1. added carbon atom in amorphous Ti35Si22N43, in one cell, at the most stable site, with nearby atoms Si 1.88, Ti 2.04, Ti 2.05, Ti 2.22, Ti 2.22 Å away: r²SCAN (remark: a most stable site has a host atom moved to another place, and a lower one may have been missed; a learned potential made the glass) vibrational frequency of C in the fixed host (lowest of three modes) 327 cm⁻¹, vibrational frequency of C in the fixed host (middle of three modes) 528 cm⁻¹, vibrational frequency of C in the fixed host (highest of three modes) 712 cm⁻¹
2. the transition state for diffusion of C into the Si-terminated C49-TiSi2(021) surface, axes a < c < b, 1.2 C atoms/nm², between its most stable site up to 2.37 Å deep and that 2.37 to 4.73 Å deep: rev-vdW-DF2 (remark: the real surface would probably be partly covered by its own adatoms) vibrational frequency of C in the fixed host (lower of two modes across the path) 450 cm⁻¹, vibrational frequency of C in the fixed host (higher of two modes across the path) 797 cm⁻¹